Formula & Symmetry & Theory & Orbital magnetic moment of manganese with spins along [1 1̄ 1] [Bohr magnetons] & Orbital magnetic moment of ruthenium with spins along [1 1̄ 1] [Bohr magnetons] & Orbital magnetic moment of gallium with spins along [1 1̄ 1] [Bohr magnetons] & Orbital magnetic moment of manganese with spins along [110] [Bohr magnetons] \\
\hline
MnRuPdGa & F4̄3m & r²SCAN + spin-orbit coupling & 0.021 & 0.040 & -0.003 & 0.021 \\